| Compound | System | Theory | Remark | Mean bond distance of the stretching bonds [Å] | Cartesian force constant of the bonded pair projected onto the bond axis [eV/Å²] | Relative weight of the specified vibration in the band [%] |
|---|---|---|---|---|---|---|
| α-cristobalite SiO2(101) with 4.9 single silanols per nm² | band of the Si-O stretch of OH bonded to In and Si (one mode per cell) at the reacting site after the step In-O-H* + HfCl4 → In-O-HfCl3* + HCl (earlier: InMe3 binds at O-H and loses Me as CH4, then H2O replaces the grafted group's Me with OH, releasing CH4 (twice)), 1.6 nm² cell | r²SCAN+rVV10 | the product may have lower forms | 1.665 | 19.9 | 73 |